[PBEsol] Heusler ScCu2In: electronic DOS in a window of about ±0.2 eV centered on the Fermi energy = 0.380 states/eV per atom, Fermi velocity averaged over the Fermi surface = 6.050 10⁵ m/s
[PBE] rock-salt HfN, (001) facet, 11.3 Å film: electronic DOS in a window of about ±0.2 eV centered on the Fermi energy = 0.307 states/eV per atom
[r2SCAN] LaRh2B2C (space group I4/mmm), (100) facet, 5.8 Å film: electronic DOS in a window of about ±0.2 eV centered on the Fermi energy = 0.356 states/eV per atom
[PBE] cubic TiC: electronic DOS in a window of about ±0.2 eV centered on the Fermi energy = 0.150 states/eV per atom, Fermi velocity averaged over the Fermi surface = 5.677 10⁵ m/s
[PBEsol] TiAl2N3 (space group Pmmn), (010) surface, 8.2 Å film: electronic DOS in a window of about ±0.2 eV centered on the Fermi energy = 0.136 states/eV per atom
[LDA] Co-Al-Pb compound Co2AlPb2 (space group P-3m1): electronic DOS in a window of about ±0.2 eV centered on the Fermi energy = 0.838 states/eV per atom
[LDA (VWN)] PtNiAl2 (space group Pmmm): electronic DOS in a window of about ±0.2 eV centered on the Fermi energy = 0.375 states/eV per atom, Fermi velocity averaged over the Fermi surface = 7.508 10⁵ m/s
[PBEsol] titanium tantalum silicide TiTaSi2 (space group Immm), (100) facet, 7.1 Å film: electronic DOS in a window of about ±0.2 eV centered on the Fermi energy = 0.647 states/eV per atom
[PBE+rVV10L] PtSTe (space group P3m1), (11-20) facet, 9.6 Å film: electronic DOS in a window of about ±0.2 eV centered on the Fermi energy = 0.420 states/eV per atom
[PBE+D3(BJ)] Ag-Al compound AgAl, (11-20)-oriented slab, about 9 Å thick, with Sn for the outermost Al (remark: doubtful): electronic DOS in a window of about ±0.2 eV centered on the Fermi energy = 0.406 states/eV per atom
[LDA] ScAg2 (space group I4/mmm): electronic DOS in a window of about ±0.2 eV centered on the Fermi energy = 0.421 states/eV per atom, Fermi velocity averaged over the Fermi surface = 5.008 10⁵ m/s
[PBE+D3(BJ)] NiAs-type SnCu, (10-10) facet, 14.2 Å film (remark: doubtful): electronic DOS in a window of about ±0.2 eV centered on the Fermi energy = 0.383 states/eV per atom
[r2SCAN] γ-TiAl (space group P4/mmm), (110) facet, 10.0 Å film: electronic DOS in a window of about ±0.2 eV centered on the Fermi energy = 0.806 states/eV per atom
[PW91] Mn-Fe compound MnFe, (101)-oriented slab, about 8 Å thick ({111} on the underlying cubic axes), with Pt for the outermost Mn (remark: doubtful: the cells may be in different spin or electronic states, so their differences needn't come from the stated change): electronic DOS in a window of about ±0.2 eV centered on the Fermi energy = 1.159 states/eV per atom
[r2SCAN] hafnium silicide Hf3Si2 (space group P4/mbm), (100) facet, 10.5 Å film: electronic DOS in a window of about ±0.2 eV centered on the Fermi energy = 0.750 states/eV per atom
[PBEsol] HfWO4 (space group Cmmm): electronic DOS in a window of about ±0.2 eV centered on the Fermi energy = 0.713 states/eV per atom, isotropic shear modulus μ (Hill approximation) = 80.61 GPa, VRH Young's modulus = 218.7 GPa, Poisson's ratio (Voigt–Reuss–Hill average) = 0.356, longitudinal acoustic velocity (polycrystalline average) = 6.018 km/s, aggregate shear-wave velocity VS = 2.843 km/s
[r2SCAN] tantalum carbide TaC, (001)-oriented slab, about 11 Å thick: electronic DOS in a window of about ±0.2 eV centered on the Fermi energy = 0.323 states/eV per atom
[r2SCAN] Fe2Co, (010) film, about 8 Å thick ({110} on the underlying cubic axes), with Mn for the outermost Fe: electronic DOS in a window of about ±0.2 eV centered on the Fermi energy = 0.712 states/eV per atom, spin polarization near EF = -55.74 %, maximum spin magnetic moment on a single atom = 3.490 μ_B
[PBEsol] Au-Ag compound AuAg3, (0001)-oriented slab, about 7 Å thick (remark: doubtful): electronic DOS in a window of about ±0.2 eV centered on the Fermi energy = 0.481 states/eV per atom
[PBEsol] Y-In compound Y2In (space group P63/mmc), (10-10) facet, 9.2 Å film: electronic DOS in a window of about ±0.2 eV centered on the Fermi energy = 0.964 states/eV per atom
[PBEsol] Nb-W compound NbW2 (space group I4/mmm), (001) facet, 19.4 Å film: electronic DOS in a window of about ±0.2 eV centered on the Fermi energy = 1.028 states/eV per atom
[PBE] inverse Heusler Mn2RuSi (space group F-43m) (remark: doubtful): electronic DOS in a window of about ±0.2 eV centered on the Fermi energy = 0.341 states/eV per atom, Fermi velocity averaged over the Fermi surface = 2.318 10⁵ m/s, spin polarization near EF = 91.20 %, maximum spin magnetic moment on a single atom = 2.659 μ_B
[r²SCAN+SOC] silver subfluoride (Ag2F) (space group P-3m1): electronic DOS in a window of about ±0.2 eV centered on the Fermi energy = 0.116 states/eV per atom
[PBE] RhCo2 (space group Immm): electronic DOS in a window of about ±0.2 eV centered on the Fermi energy = 1.370 states/eV per atom, Fermi velocity averaged over the Fermi surface = 2.919 10⁵ m/s, spin polarization near EF = -48.91 %, maximum spin magnetic moment on a single atom = 1.807 μ_B